At the r²SCAN level, I trapped at a vacancy of Os in OsAl (space group Pm-3m) (I next to 8 Al and 6 Os) shows a shortest I-Al distance of 2.81 Å, a shortest I-Os distance of 2.98 Å and a distance of I from the nearest ideal Os site (a vacated one) of 0.00 Å.